Simulation summary

one S atom interacting with a free-standing 1H-WSe2 monolayer containing one V_Se on its top face by HSE06-D3(BJ) on r2SCAN+rVV10 geometries (remark: barely checked against measurements) => binding energy (at its deepest site, against the free atom, positive if bound) 6.86 eV, energy relative to an adatom on the pristine sheet (at its deepest site) -5.13 eV
gaseous Ir(CO)3(NO), name: tricarbonyl(nitrosyl)iridium by binary-encounter-Bethe (BEB) theory on G0W0 levels//ωB97X-D3(BJ) (remark: not checked against measurements) => electron-impact ionization rate coefficient (Maxwellian electrons, kT = 2 eV) 5.6e-16 m³/s, electron-impact ionization rate coefficient (Maxwellian electrons, kT = 3 eV) 3.8e-15 m³/s, electron-impact ionization rate coefficient (Maxwellian electrons, kT = 5 eV) 2.3e-14 m³/s, electron-impact ionization rate coefficient (Maxwellian electrons, kT = 10 eV) 1.1e-13 m³/s
low quartz (SiO2), N–S defect pair (N_O–S_O), charge 0, spin 1/2, about C1 symmetry, nucleus: Si with 2 O at 1.61 to 1.62 Å, 1 N at 1.68 Å and 1 S at 2.09 Å, 1.68 Å from the atom with the most spin by PBEsol on HSE06 geometries => net spin on the atom (in its Voronoi cell) 0.000 electrons
bilayer van der Waals heterostructure of MgCl2 on SnS2 with parallel AbC BcA stacking, site order bottom to top, uppercase = anion, coherently strained layers by LDA (remark: not checked against measurements) => valence band maximum relative to the vacuum above -6.729 eV, conduction band minimum relative to the vacuum above -5.291 eV